Computed values

Q: What does r2SCAN+SOC give for Ti3AuC (Pm-3m, no. 221)?
A: The density of states N(E) averaged over approximately EF ± 0.4 eV is 0.587 states/eV per atom.

Task: estimate the LDA result for a neutral missing Mg atom in Mg2Pt5Cu (I4/mmm, no. 139) (32 atoms per supercell).
Answer: density of states N(E) averaged over approximately EF ± 0.4 eV 0.676 states/eV per atom